rhombohedral ordered Ga0.5Al0.5P0.5As0.5 (space group R3m)
functional: DFT (PBEsol)
lowest zone-center optical phonon frequency (negative if imaginary): 80.26 cm^-1

rhombohedral SnGeCO (space group R3m)
functional: SevenNet-0 (machine-learned potential)
lowest zone-center optical phonon frequency (negative if imaginary): 93.96 cm^-1

cubic rubidium calcium bromide (RbCaBr3) (space group Pm-3m)
functional: PBE+D3(BJ)
lowest zone-center optical phonon frequency (negative if imaginary): 18.91 cm^-1

tetragonal KCsHCl (space group P4mm), under uniaxial strain of +2.4% in the [001] direction
functional: DFT (PBEsol)
lowest zone-center optical phonon frequency (negative if imaginary): 41.38 cm^-1
mean clamped-ion dielectric constant: 2.611
directionally averaged long-wavelength refractive index: 1.616
birefringence (ne − no): -0.049

orthorhombic ruthenium cobalt iridium silicide (RuCoIrSi6) (space group Imm2)
functional: PET-OMat-S (machine-learned potential)
lowest zone-center optical phonon frequency (negative if imaginary): 98.39 cm^-1

tetragonal RuAl2 intermetallic (space group I4/mmm)
functional: DFT-LDA
lowest zone-center optical phonon frequency (negative if imaginary): 256.3 cm^-1

rhombohedral SbGaSeTe2 (space group R3m)
functional: DFT-LDA
lowest zone-center optical phonon frequency (negative if imaginary): 35.21 cm^-1

rutile TiO2
functional: PET-MAD-S 1.6 (machine-learned potential)
lowest zone-center optical phonon frequency (negative if imaginary): -114.9 cm^-1

Te-I, +1.6% (0001) biaxial strain, out-of-plane dimension fixed
functional: r2SCAN+D3(BJ)
lowest zone-center optical phonon frequency (negative if imaginary): 84.64 cm^-1

Sr2ZrSnO6 (space group C2/m)
functional: DFT (PBE)
lowest zone-center optical phonon frequency (negative if imaginary): 61.93 cm^-1

hexagonal LaBr3 (space group P63/m)
functional: DFT (PBE)
lowest zone-center optical phonon frequency (negative if imaginary): 65.73 cm^-1
mean clamped-ion dielectric constant: 4.396
directionally averaged long-wavelength refractive index: 2.097
birefringence (ne − no): 0.111
measured: LaBr3 (P63/m): refractive index 2.05 (Ce-doped)

wurtzite CdS (space group P6_3mc), under uniaxial strain of +1% in the [11-20] direction
functional: DFT (PBEsol)
lowest zone-center optical phonon frequency (negative if imaginary): 43.68 cm^-1

trigonal hafnium tantalum niobium nitride (HfTa3Nb2N6) (space group P3m1)
functional: MACE-MPA-0 (machine-learned potential)
lowest zone-center optical phonon frequency (negative if imaginary): -62.13 cm^-1

trigonal tin telluride (SnTe2) (space group P-3m1), at the lattice parameters of PtTe2
functional: PBE+D3(BJ)
lowest zone-center optical phonon frequency (negative if imaginary): 164.4 cm^-1

GeSSe, free-standing 2D crystal
functional: SevenNet-0 (machine-learned potential)
lowest zone-center optical phonon frequency (negative if imaginary): 98.36 cm^-1

GeS, free-standing 2D crystal
functional: DFT (PBEsol)
lowest zone-center optical phonon frequency (negative if imaginary): 81.14 cm^-1

tetragonal ordered CdTe0.5S0.5 (space group P-4m2)
functional: DFT (PBE)
lowest zone-center optical phonon frequency (negative if imaginary): 42.20 cm^-1

epsilon-FeSi, under uniaxial strain of -1.6% in the [111] direction
functional: DFT (PBEsol)
lowest zone-center optical phonon frequency (negative if imaginary): 214.0 cm^-1

ε-CoSi
functional: DFT (PBEsol)
lowest zone-center optical phonon frequency (negative if imaginary): 202.8 cm^-1

hexagonal LiNa2SbO4 (space group P-6m2), +0.5% isotropic strain within the (0001) plane
functional: MACE-MPA-0 (machine-learned potential)
lowest zone-center optical phonon frequency (negative if imaginary): 95.45 cm^-1

trigonal ordered Cd0.5Zn0.5O (space group P3m1), +2.25% isotropic strain within the (0001) plane
functional: DFT (PBE)
lowest zone-center optical phonon frequency (negative if imaginary): 71.68 cm^-1

LiRuN (space group P63mc), +1.6% biaxial strain in the (0001) plane
functional: DFT (PBEsol)
lowest zone-center optical phonon frequency (negative if imaginary): 53.36 cm^-1

rhombohedral Li4SrCTe (space group R3m), at p = 6 GPa
functional: PET-OMat-S (machine-learned potential)
lowest zone-center optical phonon frequency (negative if imaginary): 82.47 cm^-1

tetragonal ordered Cd0.5Zn0.5S (space group P-4m2)
functional: DFT (PBEsol)
lowest zone-center optical phonon frequency (negative if imaginary): 61.84 cm^-1
mean clamped-ion dielectric constant: 6.269
directionally averaged long-wavelength refractive index: 2.504